Simulation summary

H_{i}^{0} in O6SbSr2Tl (R-3, #148) (30-atom cell, from the pure elements) was studied in hybrid DFT (HSE06) (remark: doubtful: it includes the strain energy of another functional's geometry), where its E_f equals 0.15 eV. The (100) surface of La2Ru2Ga2C (C2/m) (12.9 Å film) was studied in hybrid DFT (HSE06) (remark: doubtful: it includes the strain energy of another functional's geometry), where its surface formation energy equals 1.72 J/m². Pb substituting for Cu (6-fold site) in CaCu4P2 (R-3m) (1 in 16) was studied in r2SCAN+rVV10, where its substitution energy equals 2.79 eV. V_{In}^{0} (site 3 of 5) in intermetallic Ba2AgIn7 (P-4m2, #115) (30-atom cell) was studied in hybrid DFT (HSE06), where its density of states N(E) averaged over approximately E_F ± 0.4 eV equals 0.334 states/eV per atom. Within DFT (r2SCAN), Ca_{Y} in intermetallic YHfCo4 (F-43m, #216) (1 in 4) (remark: doubtful: two programs disagree under PBEsol) is found to have a total magnetic moment per cell of 15.25 μB. V_{Au}^{0} in intermetallic HfAuAg (I4mm, #107) (27-atom cell) was studied in hybrid DFT (HSE06), where its density of states N(E) averaged over approximately E_F ± 0.4 eV equals 0.369 states/eV per atom. Within PBEsol+U, the (010) surface of NiV2O6 (Amm2) (5.3 Å film) is found to have a magnetic moment of 0.22 Bohr magnetons per atom. the vanadium carbide V3C (Pnma, #62) was studied in DFT-PBEsol, where its density of states N(E) averaged over approximately E_F ± 0.4 eV equals 0.804 states/eV per atom.